When ScTiCo in #129 is calculated with r²SCAN, the average Bader volume per Sc atom is 13.1 Å3, the average Bader volume per Ti atom is 11.7 Å3 and the average Bader volume per Co atom is 26.2 Å3.
When C14H10ClNO6 in #2 is calculated with r²SCAN+rVV10 shifted to the HSE06 gap, the n_∞ is 1.80, the high-frequency dielectric constant is 3.24, the 589 nm refractive index is 1.86, the long-wavelength Δn is 0.553, the refractive-index anisotropy at 589 nm is 0.633 and the Abbe value is 18.
When TlAuCl2F2 in #15 is calculated with r²SCAN+rVV10, the formation energy per atom is -1.16 eV/atom.
When Bi11O16(PO4) in P1 is calculated with r²SCAN shifted to the HSE06 gap, the n_∞ is 2.22, the high-frequency dielectric constant is 4.91, the 589 nm refractive index is 2.36, the long-wavelength Δn is 0.061, the refractive-index anisotropy at 589 nm is 0.124 and the absorption threshold for vertical transitions at α = 1 μm⁻¹ is 2.34 eV.
When CaPtSi in #198 is calculated with r²SCAN, the number of electrons in occupied 5d states per Pt atom is 9.1, the platinum 5d band centre (filled states only, Fermi level at zero) is -4.08 eV, the number of electrons in occupied 3p states per Si atom is 3.3 and the silicon 3p band centre (filled states only, Fermi level at zero) is -3.29 eV.
When TlZnBr3 in #1 is calculated with r²SCAN shifted to the HSE06 gap + spin-orbit coupling, the n_∞ is 2.03, the high-frequency dielectric constant is 4.11, the 589 nm refractive index is 2.10, the long-wavelength Δn is 0.069, the refractive-index anisotropy at 589 nm is 0.083 and the Abbe value is 19.
When Sc2NiIn2Sn4 in #65 is calculated with r²SCAN, the CIE L* is 79, the CIELAB a* (+ red, − green) is 0.00, the CIELAB b* is -3 and the chroma (C*_ab) is 3.
We ran r²SCAN+rVV10 on RbNaLaBr5 in #15 and found that its mean Bader effective charge Q_B of Rb is 0.87 e, its mean Bader effective charge Q_B of Na is 0.87 e, its mean Bader effective charge Q_B of La is 2.03 e and its mean Bader effective charge Q_B of Br is -0.75 e.